TlMgCl3 (Pnma, orthorhombic) | r2SCAN+rVV10 | average volume per atom: 24.2 Å³/atom
CaIn2Sb2 (P63/mmc) | r2SCAN+rVV10 | exothermicity of the N2 uptake reaction: 0.47 eV per molecule